{"compound": "trigonal Os3WTi2", "space_group": "P-3m1, No. 164", "method": "r²SCAN", "shear modulus [GPa]": 118, "Young's modulus [GPa]": 311}
{"compound": "tetragonal Al2BeY2O7", "space_group": "P-421m, No. 113", "method": "r²SCAN", "bulk modulus [GPa]": 144}
{"compound": "orthorhombic Cu5La6Sb8(210)", "space_group": "P2221, No. 17", "method": "r²SCAN", "work function [eV]": 3.92}
{"compound": "TaO", "space_group": "Pm-3m", "system": "compare: mixture", "method": "BEEF-vdW against the same mixture relaxed again", "energy in BEEF-vdW above the mixture of its competing phases [meV per atom]": 26}
{"compound": "PtGaSi", "space_group": "P4/nmm", "system": "(100) surface", "method": "r²SCAN", "work function [eV]": 4.78}
{"compound": "monoclinic Eu2B2O5", "space_group": "P21/c, No. 14", "method": "r²SCAN", "volume [Å³/atom]": 13.5}
{"compound": "cubic Co3Ta3Sb4", "space_group": "I-43d, No. 220", "method": "HSE", "theoretical least direct gap [eV]": 1.03}
{"compound": "tetragonal GaIr4Sc5(100)", "space_group": "P4/m, No. 83", "method": "r²SCAN", "work function [eV]": 3.56}
{"compound": "hexagonal Tl2GeO3", "space_group": "P63/mmc, No. 194", "method": "HSEsol", "magnetic moment [μB/atom]": 0.00}
{"compound": "triclinic AlGaYGdO6", "space_group": "P-1, No. 2", "method": "HSE", "volume [Å³/atom]": 10.7}
{"compound": "triclinic TcW7Mg23AgO48", "space_group": "P1, No. 1", "method": "r2SCANh", "theoretical band gap [eV]": 1.50}
{"compound": "rhombohedral CaSe(01-12)", "space_group": "R-3m, No. 166", "method": "r²SCAN", "surface energy [J/m2]": 0.62}
{"compound": "Sc3FeC4", "space_group": "Immm", "method": "r²SCAN", "largest atomic moment [μB]": 2.26, "magnetisation [T]": 0.06, "size of the spin polarisation at Fermi level [%]": 4, "lead of parallel spins over the best other order [meV per magnetic atom]": -42}
{"compound": "NiPd3Cu2In2", "space_group": "Fmmm", "system": "(111) surface, no spin", "method": "r²SCAN", "surface energy [J/m2]": 1.26}
{"compound": "trigonal PbGaPt4Y2(11-20)", "space_group": "P-3m1, No. 164", "method": "GGA-PBEsol", "work function [eV]": 4.00}
{"compound": "Mo7Tc2Pb", "space_group": "Cmcm", "method": "r2SCAN+rVV10", "volume [Å³/atom]": 16.6}